Calculated properties

compound; symmetry; system; method; remark; result
(10-10)-oriented BaPt2CuGa4 surface; No. 166; 3.7-Å-thick slab; rev-vdW-DF2; -; electronic DOS in a window of about ±0.2 eV centered on the Fermi energy 0.575 states/eV per atom
Au2AgZn; No. 166; -; DFT (PBEsol); -; bulk modulus 141 GPa
MnBiS2Cl; Pnma; (010) surface, 3.8 Å film; HSE06 hybrid DFT; not the ground state; calculated band gap Eg 2.8 eV
Pb3SnSe2Te2; Cm; (010) surface, 8.8 Å film; r2SCAN meta-GGA; -; calculated band gap Eg 1.2 eV
In5P4As; R-3m; (11-20) surface, 5.8 Å film; DFT-LDA; -; WF 4.9 eV
Y3Ir2RhZn3; P-62m; Pd substituting for Ir, 25% Pd; HSE06 hybrid DFT; -; electronic DOS in a window of about ±0.4 eV centered on the Fermi energy 0.422 states/eV per atom
MgHfZrZn; No. 99; -; r2SCAN meta-GGA; -; "electronic DOS in a window of about ±0.2 eV centered on the Fermi energy 0.736 states/eV per atom; mean magnitude of the group velocity on the Fermi surface 3.483 10⁵ m/s"
NaCrSe2; No. 164; neutral V_Na, calculated in a cell of 36 atoms; TASK; -; "net spin magnetization integrated over the cell 26 Bohr magnetons; largest single-site spin moment (m_max) 3.490 Bohr magnetons"
BaAl2S2Se2; No. 66; As_Se, dopant: As, 6.25%; r2SCAN meta-GGA; -; "net spin magnetization integrated over the cell 1 Bohr magnetons; largest single-site spin moment (m_max) 0.415 Bohr magnetons"
IrSn; No. 164; -; GAM; -; electronic DOS in a window of about ±0.4 eV centered on the Fermi energy 0.420 states/eV per atom
Pd2Ge; No. 139; -; DFT (PBEsol); -; electronic DOS in a window of about ±0.4 eV centered on the Fermi energy 0.353 states/eV per atom
Ti5MnIr6; No. 10; Ta_Ti (next to 8 Ir and 4 Ti), site fraction 1/10; MS-B86bl; not the ground state; "electronic DOS in a window of about ±0.4 eV centered on the Fermi energy 0.653 states/eV per atom; near-EF spin polarization -8.10 %; net spin magnetization integrated over the cell 8.411 Bohr magnetons; largest single-site spin moment (m_max) 3.794 Bohr magnetons"
(110)-oriented SnSeTe surface; No. 12; 11.4-Å-thick slab; TM; doubtful: it includes the strain energy of another functional's geometry; surface energy per unit area 0.4 J/m²
NaSe; No. 194; Sb_Se, site fraction 1/16; mBEEF; doubtful: it includes the strain energy of another functional's geometry; substitution energy E_sub 1.9 eV
(001)-oriented CaRhP surface; No. 198; 12.3-Å-thick slab; vdW-DF3-opt1; -; calculated band gap Eg 0.0 eV
(010)-oriented Hg3Zn2SeTe4 surface; No. 44; 6.6-Å-thick slab; HSE06 hybrid DFT; -; calculated smallest valence-to-conduction band gap at the same k-point 1.541 eV